Computed values

According to r2SCAN+rVV10, the band of the Si-N stretch of NH bonded to Mo and Si (mixed with the Mo-N stretch of NH bonded to Mo and Si; motion of the slab's own bonds; one mode per cell) at the reacting site after the step N-H* + MoO2Cl2 → N-MoO2Cl* + HCl on (2×1)-reconstructed Si(100) surface with each dimer capped by one NH₂ and one H and all NH₂ on the same side of the row (in-plane cell area of 1.2 nm²) (remark: not checked against measurements; this method's intensities are noisy on Si and Ge, and weak ones by twofold or more; the product may have lower forms) has an infrared intensity (per cell, field normal to the surface) of 0.0 km/mol. At the r2SCAN+rVV10 level, the band of the Si-O stretch of OH bonded to Si (the 2nd highest in wavenumber of 3 such; one mode per cell) at the reacting site after the step O-SiHCl2* + H2O → O-SiHCl(OH)* + HCl (earlier: SiHCl3 binds at O-H and loses Cl as HCl) on amorphous SiO2 with 4.1 OH per nm² (1.5 nm² cell) (remark: not checked against measurements; one small patch, and a learned potential made the glass; the product may have lower forms) shows an infrared intensity (per cell, field normal to the surface) of 42 km/mol.